{"formula": "Sc-Tl compound Sc₅Tl₃", "sg": "I4/mcm", "xc": "r²SCAN", "net transport spin polarization along the majority-spin direction [%]": -9, "lowest Drude plasma frequency in any crystal direction [eV]": 0.84, "largest principal value of the plasma frequency tensor [eV]": 2.72, "bulk resistivity times mean free path, ρ0λ [10⁻¹⁶ Ω m²]": 58.9, "(ρλ)_min (best transport axis) [10⁻¹⁶ Ω m²]": 27.3, "resistivity × electron MFP, worst axis [10⁻¹⁶ Ω m²]": 139.9}